We ran HSE12s on a neutral N interstitial defect in rhombohedral Nb2Ti3C5 [R-3m, rhombohedral] (40-atom supercell) and found that its average DOS within approximately ±0.4 eV of the Fermi level is 0.220 states/eV per atom. When a Si substitutional on Al (4-fold site) in orthorhombic La2Ag4ZnAl3 [C222, orthorhombic] (on 1 of 9 sublattice sites) is calculated with GGA-PBEsol, the substitution energy E_sub is -0.21 eV. We ran GGA-PBEsol on tetragonal Zn4SSePo2 [I-42m, tetragonal] and found that its second-order elastic constant C44 is 28.86 GPa, its highest phonon frequency at q = 0 for the cell used in the calculation is 267.7 1/cm, its Hill-averaged Poisson ratio is 0.317, its polycrystalline longitudinal elastic wave velocity vl is 3.615 km/s, its transverse wave speed cT in a polycrystalline solid is 1.872 km/s and its Debye temperature from elastic wave velocities is 211.9 K. When rhombohedral Zr2Ti2VN5 [R-3m, rhombohedral] is calculated with r²SCAN, the unit-cell parameter a is 3.082 Å and the c lattice constant is 37.67 Å. When a neutral C-site vacancy in 312 MAX phase Zr3C2Sn (supercell size: 36 atoms, reference: pure elements) is calculated with SG4 (remark: doubtful: it includes the strain energy of another functional's geometry), the formation enthalpy is 2.69 eV. We ran SevenNet-l3i5 (machine-learned potential) on monoclinic SnPb3GeSi [Cm, monoclinic] and found that its E_form is 0.24 eV/atom. When a neutral Mg-site vacancy (site 2 of 5) in tetragonal Mg14AgIn [P4/mmm, tetragonal] (supercell size: 32 atoms, reference: pure elements) is calculated with r²SCAN, the formation enthalpy is 0.97 eV. When Mg2Pd3Sn [C2/m] is calculated with GGA-PBEsol, the average volume per atom is 16.2 Å^3/atom. When the (11-20) surface plane of rhombohedral Co2MoSi3 [R3m, rhombohedral] (7.6 Å thick film) is calculated with GGA-PBEsol, the mean nearest-neighbor separation is 2.268 Å, the geometric slab thickness excluding atomic radii is 5.773 Å and the shortest interatomic distance is 2.231 Å. When the (11-20) surface plane of trigonal NaLi2LaP2 [P-3m1, trigonal] (10.7 Å thick film) is calculated with HSE, the mean nearest-neighbor separation is 2.620 Å, the geometric slab thickness excluding atomic radii is 8.982 Å and the shortest interatomic distance is 2.449 Å. When the (010) surface plane of orthorhombic BaCaO2 [Pnma, orthorhombic] (7.3 Å thick film) is calculated with HSE, the VBM depth below vacuum is 3.58 eV. When a sheet of monoclinic GaTe [C2/m] (2 layers) is calculated with rev-vdW-DF2, the CBM depth below vacuum is 3.97 eV.